hexagonal ordered W0.25Mo0.75S2 (space group P-6m2), under uniaxial strain of -0.75% in the [11-20] direction by GFN1-xTB (tight binding) (remark: doubtful: it relaxed to a cell whose proportions differ from the given one's by over 8%) -> mean electron effective mass 0.92 electron masses
monoclinic SnGe2Si3N8 (space group Pm), under biaxial strain of +3.6% in the (001) plane, other dimensions fixed by PBEsol -> mean electron effective mass 0.30 electron masses
orthorhombic P2O5 (space group Fdd2) by PBE -> mean electron effective mass 0.61 electron masses
cubic perovskite CsSnBr3, biaxially strained by +1% in the (110) plane by LDA (remark: doubtful: the gap is so narrow that the bands may be inverted) -> mean electron effective mass 0.07 electron masses
defect chalcopyrite ZnGa2S4 (space group I-4) by AM05 -> mean electron effective mass 0.23 electron masses
orthorhombic BaSrZr2O6 (space group Amm2) by PBE -> mean electron effective mass 0.53 electron masses
tetragonal Hf2SnSiO8 (space group I-4m2) by PBEsol -> mean electron effective mass 0.54 electron masses
trigonal GeBi2Sb2Te7 (space group P3m1), biaxially strained by -2.4% in the (0001) plane by optB88-vdW (remark: doubtful) -> mean electron effective mass 0.14 electron masses